## c-BN, O substituting for N paired with a vacant B site, charge +1, spin 3/2, about C3v symmetry, nucleus: B with 4 N at 1.56 Å, 3.82 Å from the atom with the most spin, mean of 6 alike
HSE06 hybrid DFT results
remark: a state with opposed spins is lower; not HSE06's ground state; in a test radical the isotropic part was over 25% off the all-electron value
isotropic component of the boron-11 hyperfine interaction: 0.77 MHz
axial part b of the boron-11 hyperfine tensor (where A∥ = a + 2b): 0.39 MHz